DFT results

Calculations on the reaction Al-N + H2O → Al-OH + H-N of one molecule with one Al-N bond in AlN with an amorphous structure (at one 1.86 Å bond picked for a low product, with the attacked Al bonded to 4 N, and the leaving N to 4 Al at angles of 94°, 101° and 139° to the bond, in the product) with r2SCAN+rVV10 (remark: a learned potential made the glass; other bonds change too; the molecule falls apart with no barrier; the attacked bond doesn't fully break) yield a Bader charge on the attacked Al atom of 2.43 e, an atoms-in-molecules (AIM) net charge of the leaving nitrogen of -2.00 e, a net Bader charge on the reacting molecule's O of -1.59 e and an atoms-in-molecules (AIM) net charge of the transferred hydrogen of 0.36 e. With r2SCAN+rVV10, we obtain for the reaction Al-O + NH3 → Al-NH2 + H-O of one molecule with one Al-O bond in amorphous Zr2Al2O7 (at one 1.96 Å bond picked as typical, with the attacked Al bonded to 5 O, and the leaving O to 1 Al and 2 Zr at angles of 102° and 139° to the bond, with the molecule beside it, before it reacts) (remark: a learned potential made the glass; other bonds change too) a Bader charge on the attacked Al atom of 2.51 e, an atoms-in-molecules (AIM) net charge of the leaving oxygen of -1.37 e, a net Bader charge on the reacting molecule's N of -1.54 e and an atoms-in-molecules (AIM) net charge of the transferred hydrogen of 0.46 e. With r2SCAN+rVV10, we obtain for the reaction Al-O + H2O → Al-OH + H-O of one molecule with one Al-O bond in amorphous Al3O3N (at one 1.74 Å bond picked for a low transition state, with the attacked Al bonded to 3 O and 1 N, and the leaving O to 3 Al at angles of 117° and 126° to the bond, with the molecule beside it, before it reacts) (remark: a learned potential made the glass; other bonds change too) a Bader charge on the attacked Al atom of 2.46 e, an atoms-in-molecules (AIM) net charge of the leaving oxygen of -1.62 e, a net Bader charge on the reacting molecule's O of -1.44 e and an atoms-in-molecules (AIM) net charge of the transferred hydrogen of 0.65 e. Calculations on the reaction Al-O + H2O → Al-OH + H-O of one molecule with one Al-O bond in Al<sub>2</sub>O<sub>3</sub> with an amorphous structure (at one 1.83 Å bond picked for a low transition state and for a low product, with the attacked Al bonded to 5 O, and the leaving O to 3 Al at angles of 118° and 148° to the bond, in the product) with r2SCAN+rVV10 (remark: a learned potential made the glass; other bonds change too) yield a Bader charge on the attacked Al atom of 2.52 e, an atoms-in-molecules (AIM) net charge of the leaving oxygen of -1.58 e, a net Bader charge on the reacting molecule's O of -1.42 e and an atoms-in-molecules (AIM) net charge of the transferred hydrogen of 0.66 e.